Al₃P₂As (I-4m2) by PET-OMat-S (machine-learned potential) => lowest ω_opt(Γ) (< 0 if imaginary) 102.8 cm^-1, mean phonon thermal conductivity κph at a temperature of 300 K 45.18 W m-1 K-1, in-plane (⊥ c) lattice thermal conductivity at 300 K 51.73 W m-1 K-1, isotropic average of the lattice thermal conductivity tensor at 300 K in the absence of isotopic disorder 45.18 W m-1 K-1